PBEsol ΔSCF on r²SCAN+rVV10 geometries gives an O atom (in ClMoO2; bonded to Mo, and to Ta of the surface; one of 2 alike) of the adsorbed product of the step MoO2Cl2 → MoO2Cl* + Cl* on structurally distorted (100)-oriented cubic TaN with a bare surface (surface coverage 0.65 nm⁻²) (remark: not checked against measurements; the thin slab distorts; the surface is metastable, as it has a lower form; the program warned about the relaxation's electronic state; the slab is probably too thin, so it may be 0.4 eV off; the product may have lower forms) a core-level O 1s binding-energy shift (relative to O bonded to Mo in gaseous MoO2Cl2, after adding the adsorbate-free surface's work function) of -4.75 eV. r²SCAN ΔSCF on HSE06 geometries gives an O atom (bonded to 4 Al at 1.94 to 2.17 Å; 2.7 Å from the defect's centre; 2.0 Å into the amorphous Al2O3 from the interface) at an O vacancy (charge +2; 1.9 Å into the amorphous Al2O3 from the interface) in a stack of amorphous InGa3Zn2O8 capped with amorphous Al2O3 (remark: atoms' shifts narrowly missed their lab check; one small model of the interface) a core-level O 1s binding-energy shift (relative to the mean line inside the amorphous Al2O3 without the defect) of 0.95 eV. HSE06 ΔSCF on r²SCAN geometries predicts that an O atom (neighbours Ga at 1.86 Å (which has 4 O), Ga at 1.90 Å (5 O), Zn at 1.96 Å (4 O); 3.1 Å from the defect) at an O vacancy holding two H (charge 0; as two H on metals; the missing O was bonded to 4 Zn; nearest metals Zn at 1.6 Å, Zn at 1.8 Å, Zn at 2.3 Å, Zn at 2.6 Å and Zn at 3.4 Å) in amorphous gallium-zinc oxide (1:2 Ga:Zn) (remark: not checked against measurements; a learned potential made the glass) has a core-level O 1s binding-energy shift (relative to its element's mean in the defect-free film) of -0.47 eV. LAK ΔSCF on r²SCAN geometries predicts that an O atom (of a hydroxyl; neighbours Ga at 1.87 Å (which has 4 O), Ga at 1.88 Å (4 O); H at 1.014 Å; 1.01 Å from the defect) at interstitial H (charge +1; as a hydroxyl; nearest metals Ga at 2.3 Å, Ga at 2.4 Å, Ga at 2.7 Å, Ga at 2.8 Å and In at 2.9 Å) in amorphous indium-gallium oxide (1:1 In:Ga) (remark: a learned potential made the glass; without the cell's charged background, about 0.2 eV higher per unit of positive charge) has a core-level O 1s binding-energy shift (relative to its element's mean in the defect-free film) of 2.18 eV. r²SCAN ΔSCF on r²SCAN+rVV10 geometries predicts that an O atom (in O2; bonded to O, and to Si of the surface) of reacted O2 (split into O (on N) and O (on Si)) on amorphous Si3N4 surface bearing 4.3 F nm⁻² and 4.3 NH nm⁻² (surface coverage 0.86 nm⁻²) (remark: not checked against measurements; one small patch, and a learned potential made the glass; the surface is metastable, as it has a lower form; other products may be lower; less sure, as electrons probably drifted into a level that the hole pulls down) has a core-level O 1s binding-energy shift (relative to O bonded to 2 H in gaseous H2O) of -3.68 eV and a final-state (screening) part of the O 1s shift (relative to O bonded to 2 H in gaseous H2O) of -4.28 eV. r²SCAN ΔSCF on r²SCAN+rVV10 geometries predicts that a surface O atom (bonded to H and 3 La, and to Al of the adsorbate; 0.1 Å above the adsorbate-free surface's top heavy atom) beside the adsorbed product of the step O-H* + O-AlMeCl* → (O)2AlCl* + CH4 (earlier: AlMe2Cl monomer binds at O-H and loses Me as CH4) on hexagonal La2O3(0001) hydroxylated to 10.0 OH groups/nm² (surface coverage 0.83 nm⁻²) (remark: its lab check passed, but had no case like this; one of several forms of this termination; the surface is metastable, as it has a lower form; the substrate's O line converged slowly; the product may have lower forms; a little less sure, as it converged slowly) has a core-level O 1s binding-energy shift (relative to the substrate's own line) of 3.43 eV and a final-state (screening) part of the O 1s shift (relative to the substrate's own line) of 1.77 eV. LAK ΔSCF on r²SCAN geometries predicts that an O atom (of a hydroxyl; neighbours Zn at 2.03 Å (which has 4 O), In at 2.22 Å (6 O), In at 2.41 Å (5 O); H at 0.980 Å; 0.98 Å from the defect) at interstitial H (charge +1; as a hydroxyl; nearest metals In at 2.4 Å, Zn at 2.4 Å, In at 2.7 Å, Zn at 2.7 Å and In at 2.7 Å) in amorphous indium-zinc oxide (1:1 In:Zn) (remark: a learned potential made the glass; without the cell's charged background, about 0.2 eV higher per unit of positive charge) has a core-level O 1s binding-energy shift (relative to its element's mean in the defect-free film) of 1.76 eV. r²SCAN ΔSCF gives an O atom (neighbours Zn at 1.94 Å (which has 4 O), In at 2.04 Å (4 O), In at 2.10 Å (5 O); 3.88 Å from the defect) at interstitial H (charge -1; as H on metal; nearest metals Zn at 1.7 Å, In at 1.8 Å, Zn at 2.7 Å, Zn at 2.8 Å and Zn at 3.0 Å) in amorphous In-Ga-Zn oxide (In:Ga:Zn = 2:1:3) (remark: not checked against measurements; a learned potential made the glass; usually not the lowest form at this charge; includes a lasting rearrangement of the glass; without the cell's charged background, about 0.2 eV higher per unit of positive charge) a core-level O 1s binding-energy shift (relative to its element's mean in the defect-free film) of -0.48 eV.